1. CaInP [Pnma]: r²SCAN+SOC SOC-induced valence-band spin splitting 0.00 meV, valence-band spin-splitting constant 0.00 eV Å, spin splitting ΔCB 0.00 meV, conduction band spin splitting parameter αc 0.00 eV Å
2. IrPdAl2 [P4/mmm]: r²SCAN shortest Ir–Al bond length 2.60 Å, shortest Pd–Al bond length 2.66 Å
3. La3MgNi8 [R3m, rhombohedral]: r²SCAN R(450 nm) 53 %, R(550 nm) 55 %, R(633 nm) 55 %, R(650 nm) 56 %
4. C10H8Br2CdN2 [C2/c]: r²SCAN+rVV10 energy separation between the two highest valence bands 0.02 eV